First-principles data

When HgGa2S4 [Ama2] is calculated with PBE+D3, the me* is 0.21 m_e. When Al1 As2 Ga2 P1 [P3m1] is calculated with PBE, the me* is 0.06 m_e.